Simulation summary

Task: estimate the ωB97M-V//r2SCAN+rVV10 result for ClF3 adsorbed on amorphous Al2O3 with 7.2 OH per nm² (coverage 0.90 per nm², intact) (remark: not checked against measurements; one small patch, and a learned potential made the glass; the surface is metastable, as it has a lower form; at best metastable, as a reacted form is lower in r2SCAN+rVV10).
Answer: adsorbate binding energy E$_{b}$ (more negative = stronger binding) -0.90 eV

Q: What does ωB97M-V//r2SCAN+rVV10 give for 1-dimethylamino-2-methyl-2-propanol adsorbed on α-cristobalite SiO2(101) with 4.9 single silanols per nm² (coverage 0.61 per nm², intact) (remark: the same calculation in r2SCAN+rVV10 missed its lab check)?
A: The adsorbate binding energy E$_{b}$ (more negative = stronger binding) is -1.22 eV.

Task: estimate the rev-vdW-DF2 result for SiH$_{3}$CH$_{2}$CHCH$_{2}$/δ-Ni$_{2}$Si(100) (Ni-terminated, axes b < a < c) (remark: this method missed its lab check).
Answer: adsorption energy ΔE$_{ads}$ (exothermic negative) -2.78 eV and formation energy w.r.t. CH$_{4}$(g) + SiH$_{4}$(g) + H$_{2}$(g) 0.26 eV

Q: What does RPBE-D3//r2SCAN+rVV10 give for O$_{2}$ adsorbed on amine-functionalized monoclinic HfO$_{2}$(001) with bridging NH$_{2}$ and bridging OH at 3.8 and 3.8 per nm², respectively (coverage 0.95 per nm², intact) (remark: not checked against measurements; the surface is metastable, as it has a lower form)?
A: The adsorbate binding energy E$_{b}$ (more negative = stronger binding) is -0.10 eV.

Q: What does rev-vdW-DF2//r2SCAN+rVV10 give for PH$_{3}$ adsorbed on germanium (100)-(2×1) terminated with one H per dimer atom (coverage 0.78 per nm², intact) (remark: not checked against measurements)?
A: The adsorbate binding energy E$_{b}$ (more negative = stronger binding) is -0.21 eV.

Q: What does rev-vdW-DF2//r2SCAN+rVV10 give for HCOOH on a-Si$_{3}$N$_{4}$ with 4.3 NH$_{2}$ and 4.3 NH per nm² (coverage 0.86 per nm², intact) (remark: not checked against measurements; one small patch, and a learned potential made the glass; the surface is metastable, as it has a lower form)?
A: The adsorbate binding energy E$_{b}$ (more negative = stronger binding) is -0.95 eV.

Task: estimate the r2SCAN+rVV10//rev-vdW-DF2 result for O2 adsorbed on Ru(0001) precovered with 1.3 dmbd per nm² (1.59 nm² cell, dmbd: 2,3-dimethylbutadiene) (remark: the same calculation in rev-vdW-DF2 missed its lab check on clean surfaces; an adsorbed state may be short-lived).
Answer: adsorption energy ΔE$_{ads}$ (exothermic negative) -2.26 eV

Q: What does RPBE//rev-vdW-DF2 give for NH$_{3}$ on F/Ir(111) at an F precoverage of 13.6 atoms/nm² (1.03 nm² cell) (remark: the same calculation in rev-vdW-DF2 missed its lab check on clean surfaces)?
A: The adsorption energy ΔE$_{ads}$ (exothermic negative) is -2.16 eV and the ΔE$_{ads}$ relative to the clean surface (positive = weaker adsorption) is -1.43 eV.

Q: What does rev-vdW-DF2 give for HCOOH on CH$_{2}$CHCH$_{2}$/Mo(110) at a precoverage of 2.7 CH$_{2}$CHCH$_{2}$/nm² (1.12 nm² cell) (remark: this method missed its lab check on clean surfaces)?
A: The adsorption energy ΔE$_{ads}$ (exothermic negative) is -1.31 eV and the ΔE$_{ads}$ relative to the clean surface (positive = weaker adsorption) is 0.38 eV.

Q: What does optB88-vdW//rev-vdW-DF2 give for Si$_{3}$H$_{8}$* on Si-terminated tetragonal MoSi$_{2}$(112) precovered with 16.9 Si*/nm² (1.24 nm² cell) (remark: the same calculation in rev-vdW-DF2 missed its lab check on clean surfaces; the surface itself rearranges; the layer rearranges into a lower form than its reference; the layer has a lower arrangement that the search missed)?
A: The adsorption energy ΔE$_{ads}$ (exothermic negative) is -0.74 eV and the ΔE$_{ads}$ relative to the clean surface (positive = weaker adsorption) is -0.09 eV.

Q: What does HSE06-D3//r2SCAN+rVV10 give for HNMe2 adsorbed on bare bixbyite Y2O3(111) (coverage 0.52 per nm², intact)?
A: The adsorbate binding energy E$_{b}$ (more negative = stronger binding) is -1.30 eV.

Q: What does RPA+rSE@PBEsol//r2SCAN+rVV10 give for EtOH adsorbed on hydroxylated monoclinic ZrO2(-111), with 4.5 bridging OH per nm² (coverage 0.75 per nm², intact) (remark: not checked against measurements; a bond of the surface opens)?
A: The adsorbate binding energy E$_{b}$ (more negative = stronger binding) is -1.23 eV.

Task: estimate the RPBE-D3//r2SCAN+rVV10 result for acetylacetone (enol) adsorbed on diamond(100)-(2×1), with one H on each dimer atom (coverage 0.99 per nm², intact) (remark: not checked against measurements).
Answer: adsorbate binding energy E$_{b}$ (more negative = stronger binding) -0.48 eV

Task: estimate the r2SCAN+rVV10 result for In(acac)3 adsorbed on bare wurtzite ZnO(10-10) (coverage 0.54 per nm², intact) (remark: not checked against measurements; partly dissociated, with a bond stretched by over 18%).
Answer: adsorbate binding energy E$_{b}$ (more negative = stronger binding) -4.12 eV

Q: What does rev-vdW-DF2 give for Al(CH3)2Cl adsorbed on Al-terminated RuAl(100) (remark: this method missed its lab check)?
A: The adsorption energy ΔE$_{ads}$ (exothermic negative) is -1.77 eV and the formation energy taking Al(s), CH$_{4}$(g), HCl(g) and H$_{2}$(g) as the reference states is -1.63 eV.

Task: estimate the RPBE-D3//r2SCAN+rVV10 result for EtI adsorbed on Si0.5Ge0.5(100)-(2×1), with one H on each dimer atom (coverage 0.82 per nm², intact) (remark: not checked against measurements; one random arrangement of the alloy).
Answer: adsorbate binding energy E$_{b}$ (more negative = stronger binding) -0.34 eV

Task: estimate the ωB97M-V//r2SCAN+rVV10 result for MeSO3H adsorbed on Si(100)-(2×1), with one OH and one H on each dimer, and every OH on the same side of the row (coverage 0.85 per nm², intact) (remark: not checked against measurements; at best metastable, as a reacted form is lower in r2SCAN+rVV10).
Answer: adsorbate binding energy E$_{b}$ (more negative = stronger binding) -0.95 eV

Q: What does RPA@PBEsol//r2SCAN+rVV10 give for the HCl adsorption complex on an isolated two-dimensional MoS$_{2}$ single layer (coverage 0.72 per nm², intact) (remark: not checked against measurements)?
A: The adsorbate binding energy E$_{b}$ (more negative = stronger binding) is -0.10 eV.

Q: What does ωB97M-V//r2SCAN+rVV10 give for SiF4 adsorbed on bare rutile TiO2(110) (coverage 0.87 per nm², intact) (remark: not checked against measurements; depends on the slab's thickness; at best metastable, as a reacted form is lower in r2SCAN+rVV10)?
A: The adsorbate binding energy E$_{b}$ (more negative = stronger binding) is -0.69 eV.

Q: What does RPBE give for atomic F adsorbed on bare Re(0001) (coverage 0.95 per nm²) (remark: the same calculation in r2SCAN+rVV10 missed its lab check)?
A: The adsorbate binding energy E$_{b}$ (more negative = stronger binding) is -3.91 eV and the adsorption energy using one-half the total energy of free F$_{2}$ as the zero is -2.93 eV.

Q: What does vdW-DF2 give for Cu(111) with adsorbed Al$_{2}$Cl$_{6}$ and no other surface species or termination layer (coverage 1.14 per nm², intact) (remark: the same calculation in r2SCAN+rVV10 missed its lab check; partly dissociated, with a bond stretched by over 18%; at best metastable, as a reacted form is lower in r2SCAN+rVV10)?
A: The adsorbate binding energy E$_{b}$ (more negative = stronger binding) is -0.77 eV.

Task: estimate the rev-vdW-DF2 result for CH3NCH2 adsorbed on Si-terminated NiSi2(111) (remark: this method missed its lab check).
Answer: adsorption energy ΔE$_{ads}$ (exothermic negative) -1.36 eV and formation energy w.r.t. CH$_{4}$(g) + NH$_{3}$(g) + H$_{2}$(g) 1.75 eV

Q: What does RPBE-D3//r2SCAN+rVV10 give for PH$_{3}$ adsorption on isolated single-layer h-BN without a substrate (coverage 0.74 per nm², intact) (remark: not checked against measurements)?
A: The adsorbate binding energy E$_{b}$ (more negative = stronger binding) is -0.19 eV.

Task: estimate the vdW-DF2 result for atomic Br adsorbed on bare CoSi2(111), ending in a Si-Co-Si trilayer (coverage 0.91 per nm²) (remark: not checked against measurements).
Answer: adsorbate binding energy E$_{b}$ (more negative = stronger binding) -2.35 eV and adsorption energy using one-half the total energy of free Br$_{2}$ as the zero -1.29 eV

Task: estimate the RPBE//rev-vdW-DF2 result for NH$_{3}$ on Cl/Rh(111) at an Cl precoverage of 7.0 atoms/nm² (1.01 nm² cell) (remark: the same calculation in rev-vdW-DF2 missed its lab check on clean surfaces).
Answer: adsorption energy ΔE$_{ads}$ (exothermic negative) -0.52 eV and ΔE$_{ads}$ relative to the clean surface (positive = weaker adsorption) 0.06 eV